Calculated properties

- Rb2Br3ClF2 (I4mm), gap: HSE06, wavelength: 589, thickness: 500: r²SCAN with independent particles and HSE06's gap, at 589 nm n at 589 nm (for ħω < direct E_g) 1.82, birefringence Δn at 589 nm for a photon energy below the direct gap 0.789
- KCuS (P21/m), element: Cu: PET-OMAD, harmonic (on a structure that the potential relaxed and DFT didn't) minimum optical mode frequency at Γ from a machine-learning force field (MLFF, imaginary modes negative) 66 cm-1, ML-potential frequency of the top Gamma-point phonon excluding the LO shift 421 cm-1, MLIP-predicted frequency of the softest cell-doubling mode (negative for an unstable mode) -8 cm-1, MLIP maximum phonon frequency 426 cm-1